First-principles data

formula, symmetry, method, isotropic shear modulus μ (Hill approximation) [GPa], polycrystalline Young's modulus (Hill) [GPa], C11 [GPa], C12 [GPa], C13 [GPa], C33 [GPa]
HfFe4Zn2Ge, P4/mmm, MACE-MPA-0 (machine-learned potential), 48.46, 130.1, 229.3, 43.65, 128.6, 192.5